monolayer Bi2Se3 on Cd(10-10); r²SCAN+rVV10 with HSE06 band edges (remark: this method failed a lab check: a barrier's change between two contacts, against spectra); Schottky barrier Φ_p: 1.759 eV
interface between CuAu(101) and C(111) (diamond type); r²SCAN+rVV10 with HSE06 band edges; Schottky barrier Φ_n: 3.75 eV
film of LaCuO2(01-12) on NdCuS2(110); r²SCAN+rVV10 with HSE06 band edges (remark: 4f levels left out); valence-band offset (film minus the substrate): -1.23 eV; conduction-band offset (film minus the substrate): 0.52 eV
Pnma Co2Si(101) on P-3m1 CaMg2As2(0001); r²SCAN+rVV10; shortest film–substrate distance: 2.34 angstrom; interface dipole (ID): 2.30 eV